First-principles data

a (105)-oriented Pd3Cu2 surface (space group #123) was studied in the study of adsorption in HSE06+D4 (starting from r2SCAN's structures), where its adsorption energy of hydrogen from HSE06 with the D4 dispersion correction equals -0.77 eV, its ΔE_ads(CO) at the HSE06-D4 level equals -2.22 eV and its difference in adsorption energies (H minus CO) at the HSE06-D4 level equals 1.45 eV.

a (102)-oriented CuBe2GaTe4 surface (space group #121) was studied in the study of adsorption in HSE06+D4 (starting from r2SCAN's structures) (remark: at this coverage), where its adsorption energy of hydrogen from HSE06 with the D4 dispersion correction equals 0.46 eV.